## ScSn2TaO6 (Fm-3m)
TPSS results
hole conductivity effective mass (directional harmonic mean): 0.383 m_e

## Ga6Te2Se3S (P3m1)
TASK results
hole conductivity effective mass (directional harmonic mean): 0.324 m_e

## BiInSe2 (R3m, No. 160), under uniaxial strain of +0.5% in the [1-100] direction
TASK results
hole conductivity effective mass (directional harmonic mean): 0.215 m_e

## SrCaLa2Ag2Se6 (Pm)
PBEsol results
hole conductivity effective mass (directional harmonic mean): 0.596 m_e

## Ag2KPCl6 (R3, No. 146)
WC results
remark: doubtful
hole conductivity effective mass (directional harmonic mean): 2.047 m_e

## hexagonal tungstia (P6/mmm, No. 191), +2% equibiaxial strain in (11-20), other strain components zero
r2SCAN results
remark: doubtful
hole conductivity effective mass (directional harmonic mean): 1.917 m_e

## beta-divanadium pentoxide, under uniaxial strain of +3% in the [010] direction, other dimensions fixed
r2SCAN+D3(BJ) results
hole conductivity effective mass (directional harmonic mean): 2.367 m_e
strain energy per atom: 7.972 meV/atom
uniaxial stress (tension positive): 8.008 GPa

## Ga5As2P3 (I-4m2, No. 119)
PBEsol results
hole conductivity effective mass (directional harmonic mean): 0.171 m_e

## C6H2Br2N2O (P212121, No. 19), under 4 GPa
r2SCAN+D3(BJ) results
remark: doubtful
hole conductivity effective mass (directional harmonic mean): 4.709 m_e

## TiMn2ZnO6 (R3, No. 146)
HSE06 results
hole conductivity effective mass (directional harmonic mean): 3.075 m_e
largest on-site spin moment: 4.320 μ_B

## Mg2SiS4 (P-3m1, No. 164), under uniaxial strain of -2% in the [11-20] direction
PBEsol results
hole conductivity effective mass (directional harmonic mean): 1.103 m_e
strain energy per atom: 1.548 meV/atom
uniaxial stress (tension positive): -1.260 GPa

## Mn2ZnGeO6 (R3, No. 146)
r2SCAN results
hole conductivity effective mass (directional harmonic mean): 1.716 m_e
largest on-site spin moment: 4.411 μ_B